Computed values

formula; space group; theory; shear modulus of elasticity [GPa]; Young's modulus [GPa]
Pa3Ge (protactinium germanide); Pm-3m; r2SCAN meta-GGA; 59; 152
TaAs2 (tantalum arsenide); C2/m; DFT (PBE); 96.9; 234